{"compound": "hydroxylated monoclinic HfO2(001), with 7.6 bridging OH per nm², after adding 7.6 HF per nm²", "system": "one impact of a neutral 25 eV Ar atom, 0° off-normal, 0 K slab, initial line of flight 1.80 Å from H (0.1 Å above z = 0) and 0.96 Å from F (0.9 Å below), depth z positive into the slab from the outermost host atom", "method": "r2SCAN molecular dynamics", "remark": "one trajectory, not a mean", "nearest-neighbor distance of the projectile at t = 39.6 fs [angstrom]": 2.21, "nearest-neighbor distance of the projectile at t = 59.1 fs [angstrom]": 2.11, "nearest-neighbor distance of the projectile at t = 130.5 fs [angstrom]": 2.59, "nearest-neighbor distance of the projectile at t = 189.2 fs [angstrom]": 2.70, "nearest-neighbor distance of the projectile at t = 214.9 fs [angstrom]": 2.21, "nearest-neighbor distance of the projectile at t = 263.4 fs [angstrom]": 2.85}